Ga4InIr3Sr2 [P-4m2] / r²SCAN / ε″ (interband, 3 eV): 9.9 / ε″ (interband, 5 eV): 5.2
Nb14PtSn [Cmmm] / r²SCAN / volume: 18 Å^3/atom
Au2K3 [Immm] / r²SCAN / average Bader charge of K: 0.72 e / average Bader charge of Au: -1.08 e
TlCr4VS8 [Cm] / r²SCAN / volume: 19 Å^3/atom
NiCa4 [Ibam] / r²SCAN / formation energy per atom: 0.0 eV atom⁻¹
FeCuCl5 [P-1] / r2SCAN+U+rVV10 / VB1–VB2 splitting in the spin channel of the VBM: 0.02 eV
Ba3P2S8 [P21/c] / r2SCAN+rVV10 / elastic modulus c11: 74.0 GPa / elastic modulus c12: 17.3 GPa / elastic modulus c13: 17.7 GPa / elastic modulus c22: 74.7 GPa / elastic modulus c23: 22.3 GPa / elastic modulus c33: 64.3 GPa
RuCuRbF6 [C2/c] / r²SCAN / electron effective mass m*: 25.00 m₀
Au3Ca2Sb [Pmm2] / r²SCAN / DOS at EF with SOC: 0.35 per eV per atom
InRh5Nb4 [P4/mmm] / r²SCAN / Nb 4d partial density of states at the Fermi level per eV per Nb atom: 1.02 / Rh 4d partial density of states at the Fermi level per eV per Rh atom: 0.43 / In 5s partial density of states at the Fermi level per eV per In atom: 0.033 / In 5p partial density of states at the Fermi level per eV per In atom: 0.15
Hg2BaRb2Se4 [C2/m] / HSE / calculated VBM–CBM gap: 1.7 eV
VNaI4 [P-1] / HSE / calculated smallest direct gap: 1.63 eV / calculated band gap with SOC: 1.11 eV